Calculated properties

According to r2SCAN+rVV10, Mn_5 on the Ru(0001) surface with θ_H = 1 ML in fcc hollows (remark: this method missed its lab check; reactions weren't searched for, so a lower one may exist) has an energy difference E(surface bonds broken) − E(lowest intact form) of -1.82 eV.
According to r2SCAN molecular dynamics, one impact of a neutral 25 eV Kr atom on Si(100)-(2×1), with one Br on each dimer atom (incident along the normal, aimed at a point 0.1 Å from the highest Si atom, on a line that passes 0.77 Å from Br 2.1 Å above the top and 0.10 Å from Si at the top, slab at 0 K) (remark: not checked against measurements; one trajectory, not a mean) has a KE of reflected Kr of 0.95 eV, an E_out/Ein for reflected Kr of 3.8 %, a Kr reflection angle (from the surface normal) of 21 deg and an angle between the incoming and outgoing velocity vectors of the reflected krypton of 159 deg.
At the ωB97M-V/C-PCM//B3LYP-D4 level, the HF₂⁻-induced splitting of the Si–Si linkage in Si(SiH₃)₂F-SiH₃ (a molecular model of silicon) in water with NH₄⁺ present (3 extra explicit H2O, [preassociated etchant] = 1 M, associative mechanism) (remark: this method missed its lab check; no saddle was found, so a constrained structure stands in for it) shows a relative Gibbs energy of TS1 (Si-F bond forming and H transfer, 25 °C, separated reactants taken as zero) of 57.0 kJ mol⁻¹.
At the RPBE on rescaled rev-vdW-DF2 geometries level, H migration toward the Co/Si-terminated (110) face of CoSi₂ from just beneath it (H coverage 9.9 nm⁻² (8 per cell), least strongly bound atom, lowest-energy site at depth 2.15–4.3 Å → lowest-energy subsurface site at depth ≤ 2.15 Å, others stay on the surface) (remark: not checked against measurements) shows a ZPE-uncorrected overall barrier of 0.21 eV.
According to r2SCAN, a Re substitutional on Hf (ReHf) in polar orthorhombic HfO₂ (Pca2₁, no. 29) has a Bader charge of the Re atom in charge state -5 of 0.40 e.
According to ωB97M-V/SMD//B3LYP-D4, the aqueous cleavage of the Si-O bond of Si(OSiH3)2(O⁻)-OSiH3 (a cluster model of SiO2 in an alkali) by water (helped by H3PO4) (3 additional explicit water molecules, 1 M etchant, associative mechanism) (remark: this method missed its lab check) has a gas-phase electronic term ΔE‡_gas of the Gibbs energy of activation at 25 °C of 38.7 kJ mol⁻¹, a solvation contribution to the Gibbs free energy of activation (implicit solvent, 25 °C) of 9.4 kJ mol⁻¹, a zero-point energy contribution to the Gibbs free energy of activation at 25 °C of -5.3 kJ mol⁻¹, a thermal enthalpy contribution to ΔG‡ at 25 °C of -6.3 kJ mol⁻¹ and an entropic barrier −TΔS‡ at 25 °C of 17.9 kJ mol⁻¹.
At the level of a mean-field microkinetic model on optB88-vdW//rev-vdW-DF2 (worse than guessing on published processes), thermal ALD of RuAl on Al/Ru-terminated RuAl(110) from Ru(Me-amd)2(CO)2, then AlH(CH3)2 (doses: 10 Pa for 2 s then 100 Pa for 10 s, with 5 s purges, Me-amd: N,N'-dimethylacetamidinate) (remark: this model missed its lab check; the precursor already loosens a ligand as it lands; the model has no sink for the precursor's carbon, so any that stays limits growth; the cycles deposit an excess of the co-reactant's metal, with solid C favoured; the co-reactant alone keeps depositing its own metal) shows a net Al deposition per ALD cycle at 200 °C of 88 atoms/nm², a net Ru deposition per ALD cycle at 200 °C of 0.00 atoms/nm², a net Al deposition per ALD cycle at 300 °C of 4800 atoms/nm², a net Ru deposition per ALD cycle at 300 °C of 0.00 atoms/nm², a net Al deposition per ALD cycle at 400 °C of 58000 atoms/nm² and a net Ru deposition per ALD cycle at 400 °C of 0.00 atoms/nm².
According to HSE06, interstitial H in Ga7AlAs8 (F-43m) (an ordered alloy, with the pure elements as reservoirs) (remark: a lower state may be missing; not checked against measurements) has a formation energy (EF = Eg/2) of 1.40 eV, a lowest-formation-energy charge state at midgap of 1 e, a defect formation energy at the valence band maximum (q = +1) of 0.66 eV and a defect formation energy at the valence band maximum (q = -1) of 2.35 eV.
At the PBE0-D3(BJ) on r2SCAN+rVV10 geometries level, the reaction La-O + NH3 → La-NH2 + H-O of one molecule with one La-O bond in amorphous-phase La₂Hf₂O₇ (minimum over the sampled bonds of this type) (remark: barely checked against measurements; a learned potential made the glass; probably about 0.2 eV too low, to judge by coupled cluster on molecules; the search is unsure in glasses with a metal; the energy may include a settling of the glass) shows a barrier height ΔE‡ relative to the infinitely separated molecule and glass of 0.00 eV.
According to RPBE//rev-vdW-DF2, Ir(CH₂CHCH₂)₂ on the (100) surface of iridium (remark: the same calculation in rev-vdW-DF2 missed its lab check) has a formation energy E_f with respect to solid iridium and gaseous CH₄ and H₂ of 5.88 eV.
According to r2SCAN, a free-standing 2.14 nm thick (001) film of Ru2Al3 (I4/mmm) (15 atomic layers, both faces Al-terminated and cut 1.26 Å above the next Ru layer, 300 K, current along [010], by projection on atomic spheres) has a fraction of the ballistic conductance carried by layer 7 from the top (Ru) of 16.0 % and a fraction of the ballistic conductance carried by layer 8 from the top (Al) of 0.8 %.
According to HSE06 at r2SCAN's lattice, the Li-N pair (LiGa–NO) in β-Ga₂O₃ (charge +2, at a 3-fold site of O and a 4-fold site of Ga, C1 symmetry, local vibrational mode: the 2nd highest of 3, an asymmetric O-N-O stretch) (remark: its lab check passed, but had no case like this) has a harmonic frequency calculated in the 80-atom host supercell with one k-point of 1064 cm-1.
According to HSE06, interstitial O near the interface of Al2O3 on cation-terminated In0.5Ga0.5As(001) (6.0 Å into the In0.5Ga0.5As from interface 2, the lower cation-terminated (001) face of In0.5Ga0.5As against Al2O3, bonded to 1 As + 1 Ga + 1 In at charge +2, bonded to 2 Ga + 2 In at charge -2) (remark: one site in one model; its depth differs with its charge; this method missed its lab check) has an effective correlation energy U for defect charge q = +1 of -0.42 eV.
According to r2SCAN, the C-N pair (CO–NO) in monoclinic ZrO₂ (P2₁/c, no. 14) (charge +2, at a 3-fold site of O, C1 symmetry, atom: the defect's C, with 1 N and 2 Zr as neighbours) has an Einstein frequency along the stiffest axis (all other atoms fixed) of 1299 cm-1, a single-atom vibrational frequency along the axis of intermediate stiffness with all other atoms frozen of 498 cm-1 and an Einstein-oscillator wavenumber ν̃_E for one atom vibrating along its axis of smallest force constant in an otherwise rigid lattice of 358 cm-1.
At the r2SCAN+rVV10 level, one Nb atom on free-standing monolayer h-BN with a Stone-Wales defect (at the transition state for passing through) (remark: the atom heals the defect) shows an energy penalty for distorting the sheet of 2.10 eV.
According to RPBE ΔSCF on r2SCAN+rVV10 geometries, a Cl atom (bonded to Ta) of intact adsorbed TaCl5 on bare Cu(111) (coverage 1.14 per nm²) (remark: not checked against measurements; a charge-transfer final state, so the main line may lie higher) has a ΔEB(Cl 2p3/2) + Φ(adsorbate-free surface), relative to the average over 5 Cl bonded to Ta in gaseous TaCl₅ of -3.19 eV.